WF⁺ formation from gas-phase WOF (e⁻ + WOF → WF⁺ + O + 2e⁻) was studied in ωB97M-V//ωB97X-D3(BJ) (remark: not checked against measurements), where its reaction threshold energy from thermochemistry at 0 K equals 15.60 eV.

An O atom (bonded to 2 In and 1 Ga; 3.70 Å from the defect) at an O vacancy (charge 0; the missing O was bonded to 2 In and 1 Ga; nearest metals In at 1.9 Å, In at 2.0 Å, Ga at 2.9 Å, Zn at 3.9 Å and Zn at 4.0 Å) in low-density amorphous InGaZnO4 (5.53 g/cm³) was studied in DFT (r2SCAN) (remark: such values missed their lab check; a learned potential made the glass), where its ¹⁷O QCC (C_Q) equals 5.11 MHz and its electric-field-gradient (EFG) asymmetry η equals 0.22.